DFT results

An O vacancy (charge +2; 0.5 Å into the amorphous SiO2 from the interface; nearest its centre are Al at 2.1 Å, O at 2.5 Å and Si at 2.6 Å) in a stack of a-Al2O3 on a-SiO2 was studied in PBEsol on HSE06 geometries (remark: atoms' shifts narrowly missed their lab check; one small model of the interface), where its initial-state Al 2p binding-energy shift caused by the defect (one atom 2.1 Å from the defect's centre) equals 2.26 eV, its initial-state O 1s binding-energy shift caused by the defect (one atom 2.5 Å from the defect's centre) equals 1.89 eV, its initial-state Si 2p binding-energy shift caused by the defect (one atom 2.6 Å from the defect's centre) equals 1.92 eV, its initial-state O 1s binding-energy shift caused by the defect (mean over 2 atoms 2.7 Å from the defect's centre, the 3rd highest in value of 3 sorts there) equals 1.56 eV, its initial-state O 1s binding-energy shift caused by the defect (one atom 2.7 Å from the defect's centre, the 2nd highest in value of 3 sorts there) equals 1.67 eV and its initial-state O 1s binding-energy shift caused by the defect (one atom 2.7 Å from the defect's centre, the highest in value of 3 sorts there) equals 1.80 eV.